Computed values

bilayer of GaSe-type Ga2SSe (S-Ga-Ga-Se from the bottom) on GaSe in AbbA AbbA stacking, bottom-up stacking notation, uppercase anions, strained into a commensurate 1×1 cell by HSE06-D3(BJ) on r²SCAN+rVV10 geometries (remark: not checked against measurements; sensitive to the layer spacing, which this method didn't relax) => sliding energy measured from the AbbA BccB registry 102.72 meV per unit cell
bilayer of GaSe-type In2SSe (S-In-In-Se from the bottom) in AbbA CaaC stacking, stacking listed bottom to top, anions in uppercase by HSE06-D3(BJ) on r²SCAN+rVV10 geometries (remark: not checked against measurements; sensitive to the layer spacing, which this method didn't relax) => sliding energy measured from the AbbA BccB registry 1.66 meV per unit cell
bilayer of GaSe-type GaInS2 (S-In-Ga-S from the bottom) on GaSe in AbbA AbbA stacking, bottom-up stacking notation, uppercase anions, strained into a commensurate 1×1 cell by HSE06-D3(BJ) on r²SCAN+rVV10 geometries (remark: not checked against measurements; sensitive to the layer spacing, which this method didn't relax) => sliding energy measured from the AbbA BccB registry 103.55 meV per unit cell
parallel bilayer of GaSe with its upper layer shifted 1/6 of the cell's long diagonal from AbbA AbbA stacking, at -2% biaxial strain, sites lettered from the bottom, anions in capitals, AbbA BccB is at 1/3 by r²SCAN+rVV10 (remark: not checked against measurements) => sliding energy measured from the AbbA BccB registry 37.30 meV per unit cell, d_int (distance between the layers' facing atomic planes) 3.683 Å, electrostatic potential jump from the vacuum below to the vacuum above -2.6 mV
bilayer of GaSe-type GaInS2 (S-Ga-In-S from the bottom) midway between AbbA BccB and AbbA CaaC stacking, stacking listed bottom to top, anions in uppercase by optB86b-vdW (remark: not checked against measurements) => sliding energy measured from the AbbA BccB registry 17.94 meV per unit cell, d_int (distance between the layers' facing atomic planes) 3.151 Å, electrostatic potential jump from the vacuum below to the vacuum above -665.7 mV
bilayer of GaSe-type In2SeTe (Se-In-In-Te from the bottom) with its upper layer shifted 5/12 of the cell's long diagonal from AbbA AbbA stacking, sites lettered from the bottom, anions in capitals, AbbA BccB is at 1/3 by r²SCAN+rVV10 (remark: not checked against measurements) => sliding energy measured from the AbbA BccB registry 12.32 meV per unit cell, d_int (distance between the layers' facing atomic planes) 3.317 Å, electrostatic potential jump from the vacuum below to the vacuum above 511.4 mV